Ac2Po3S2 (#63) by r²SCAN → bulk modulus 39 GPa
gallium aluminum arsenide (Ga3Al2As5) (#5) by HSEsol (remark: without LO-TO splitting) → highest zone-center phonon frequency 365 cm⁻¹
Ti2O3 (C2/c) by r2SCAN+U → density 4.39 g/cm³ [experiment: Ti2O3 (corundum, R-3c): density 4486 kg/m³, or 4.486 g/cm³ (calculated density)]
Bi9Sb4As3 (R-3m), (11-23) surface by r2SCAN+rVV10 (remark: perhaps lowered by a distortion) → surface energy 0.36 J/m²
hafnium titanium oxide (Hf2TiO6) (#14) by r²SCAN (remark: without LO-TO splitting) → highest zone-center phonon frequency 832 cm⁻¹
Ag2InGaTe2Se2 (#1) by r²SCAN → formation energy -0.44 eV per atom
K2LiCoH6 (Pnnm) by r2SCAN+rVV10 → density 2.04 g/cm³, energy above competing phases -47 meV/atom, cohesive energy 2.63 eV/atom
magnesium hafnium nitride (Mg4HfN4) (#82) by r²SCAN → density 3.75 g/cm³, energy above competing phases 283 meV/atom, cohesive energy 4.57 eV/atom
Ca6SiBi2 (#14) by r²SCAN → volume 35.0 Å³ per atom
silver copper tantalum oxide (AgCu4Ta3O12) (#2), temperature: 300, mass of: Ag, mass: 209.0 by Boltzmann equation in r2SCAN+U, with Ag's mass set to 209 (remark: without scattering by spins) → mean lattice thermal conductivity at 300 K by the Boltzmann equation in r2SCAN+U, with one element's mass changed 3.22 W/(m K), lattice thermal conductivity in its best direction at 300 K by the Boltzmann equation in r2SCAN+U, with one element's mass changed 3.68 W/(m K), lattice thermal conductivity in its worst direction at 300 K by the Boltzmann equation in r2SCAN+U, with one element's mass changed 2.79 W/(m K), ratio of the best direction's lattice thermal conductivity to the worst's at 300 K by the Boltzmann equation in r2SCAN+U, with one element's mass changed 1.32, mean lattice thermal conductivity with one isotope of each element at 300 K by the Boltzmann equation in r2SCAN+U, with one element's mass changed 3.24 W/(m K), lattice thermal conductivity along a at 300 K by the Boltzmann equation in r2SCAN+U, with one element's mass changed 3.20 W/(m K)
copper vanadium oxide (CuVO3) (#161) by Meep, on r2SCAN+U with the gap of HSE06 → wire-grid extinction ratio at 248 nm 33.9 dB, wire-grid transmittance at 248 nm 43 %
rhenium iron silicide (Re2Fe3Si8) (#88), temperature: 300 by HSE06 → lattice thermal conductivity in its best direction at 300 K by the Boltzmann equation in HSE06 10.28 W/(m K), mean lattice thermal conductivity with one isotope of each element at 300 K by the Boltzmann equation in HSE06 9.41 W/(m K), share of the heat-carrying phonons' scattering that is by four-phonon collisions at 300 K by the Boltzmann equation in HSE06 3.1 %, free path beyond which half of the heat is carried at 300 K by the Boltzmann equation in HSE06 69.9 nm, lattice thermal conductivity along a at 300 K by the Boltzmann equation in HSE06 10.28 W/(m K), lattice thermal conductivity along b at 300 K by the Boltzmann equation in HSE06 10.28 W/(m K)
vanadium chromium silicide (VCr3Si) (#160), (20-25)-oriented surface by r²SCAN (remark: may be polar) → surface energy 2.51 J/m²
RbNaMgBr2Cl2 (#26) by r²SCAN → electronic permittivity by r2SCAN 2.74
mercury selenide (HgSe4) (#152) by r2SCAN+rVV10 → formation energy -0.08 eV per atom
sodium tantalum sulfide (Na2Ta3S6) (#189) by r²SCAN → resistivity at 300 K 95.6 μΩ cm
strontium vanadium molybdenum oxide (Sr3V2MoO9) (#123) by r²SCAN → net magnetic moment 0.00 μB per atom
strontium tantalum oxide (SrTa2O6) (#162) by HSE06 → calculated band gap 6.10 eV [experiment: SrTa2O6 (orthorhombic, Pnma): band gap 4.4 eV]
NiBe3 (Immm) by r²SCAN → bulk modulus 162 GPa
yttrium tin telluride (Y2SnTe7) (#139) by optB86b-vdW → net magnetic moment 0.00 μB per atom
sodium copper aluminum telluride (NaCuAl2Te4) (#121), element: Cu by r2SCAN+rVV10, harmonic → lowest optical phonon at Γ (negative if imaginary) by r2SCAN 46 cm⁻¹, highest phonon at Γ without the LO shift by r2SCAN 343 cm⁻¹, lowest phonon among the waves that double the cell (negative if imaginary) by r2SCAN 29 cm⁻¹, most imaginary phonon (negative, or 0 if there is none) by r2SCAN 0 cm⁻¹, top of the phonon spectrum by r2SCAN 354 cm⁻¹, mean phonon frequency by r2SCAN 156 cm⁻¹
palladium gold oxide (Pd5Au2O8) (#14) by r²SCAN → volume 13.3 Å³ per atom
cubic NiP2 (#205) by r²SCAN → lowest plasma frequency of any direction 0.78 eV, highest plasma frequency of any direction 0.78 eV, root-mean-square Fermi velocity 2.38 10⁵ m/s, resistivity times mean free path 216.0 10⁻¹⁶ Ω m², resistivity times mean free path, along the best axis 216.0 10⁻¹⁶ Ω m², resistivity times mean free path, along the worst axis 216.0 10⁻¹⁶ Ω m²
barium praseodymium gold sulfide (BaPrAuS3) (#63) by r2SCAN+rVV10 → shear modulus 27 GPa, Young's modulus 69 GPa
RbLuF4 (P21/m) by r²SCAN (remark: without LO-TO splitting) → highest zone-center phonon frequency 460 cm⁻¹
LiGeN (#160) by HSE06+D3 → calculated least direct gap 2.66 eV, density 4.33 g/cm³
Mn-Ni-Zn compound Mn3Ni2Zn (#123), (102)-oriented surface by r²SCAN → surface energy 1.84 J/m²
cesium gold indium telluride (Cs2AuIn3Te6) (#15), temperature: 300 by Boltzmann equation in PET-MAD, on a structure that the potential relaxed and DFT didn't → mean width of the phonons, as a share of their frequency, at 300 K by the Boltzmann equation in a learned potential 37.22 %
Sc5Se4S2 (#12) by r²SCAN → net magnetic moment 0.00 μB per atom
Ni3In2Ga (P6/mmm) by r²SCAN → phonon-limited resistivity at 300 K along the best direction 3.07 μΩ cm, ratio of the highest to the lowest resistivity by direction 8.50, phonon-limited resistivity at 77 K by Ziman's formula in r2SCAN 1.13 μΩ cm, rise of the phonon-limited resistivity with temperature at 300 K in r2SCAN 0.363 % per K, Drude lifetime of the electrons at 300 K in r2SCAN 24.3 fs, plasma energy in r2SCAN 5.19 eV
iron iridium oxide (FeIrO2) (#166) by r2SCAN+U → net magnetic moment 1.08 μB per atom
Ti4GeB4N (#194), (10-16)-oriented surface by r²SCAN → surface energy 2.45 J/m²